Simulation summary

Q: What does HSE06@PBE give for cubic ruthenium tetraoxide?
A: The calculated smallest direct gap is 3.712 eV.

Task: estimate the PET-OMat-S (machine-learned potential) result for CoCuGe2 (Pmn21).
Answer: volume 14 Å³/atom

Task: estimate the TPSS result for WMoP3Bi (Cm, No. 8).
Answer: density of states within about 0.2 eV of the Fermi level 0.193 states/eV per atom

Q: What does DFT-PBEsol give for In2GaAlSe6 (P-6m2, No. 187) (remark: without LO-TO splitting)?
A: The highest zone-center phonon is 353 cm-1.

Q: What does DFT-PBEsol give for Mg5Co9As7 (P-6)?
A: The volume is 14 Å³/atom.

Task: estimate the DFT-PBE result for CaMn2Pb2 (I4/mmm, No. 139) (spins ferromagnetic).
Answer: magnetic moment 1.5 μB/atom

Q: What does DFT-PBE give for ScGaZnO4 (R3m, No. 160) (-4.5% uniaxial strain along [11-20], other dimensions held)?
A: The mean distance to the nearest neighbour is 1.960 Å, the shortest distance from Zn to its first shell of neighbours is 1.953 Å and the longest distance from Zn to its first shell of neighbours is 1.986 Å.

Q: What does DFT-PBE give for Pb2Hf2N3F3 (Pmmm, No. 47) (at 12 GPa)?
A: The longest distance from Hf to its first shell of neighbours is 2.247 Å and the change in volume is -7.981 %.

Q: What does DFT-PBEsol give for ZrTa2 (I4/mmm, No. 139) (+1.5% uniaxial strain along [001]) (remark: without LO-TO splitting)?
A: The highest zone-center phonon is 169 cm-1.

Task: estimate the DFT-PBEsol result for Al5PAs3Sb (Cm, No. 8).
Answer: calculated band gap 0.9 eV

Task: estimate the DFT-PBEsol result for Sr2Cu3InO7 (Pmmm, No. 47) (+1% uniaxial strain along [001]).
Answer: density of states within about 0.4 eV of the Fermi level 0.286 states/eV per atom

Q: What does PET-OMAD-S (machine-learned potential) give for a sheet of MoSSe (+4.8% biaxial strain in its plane)?
A: The lowest optical phonon at the zone centre (negative if imaginary) is 114.7 cm⁻¹.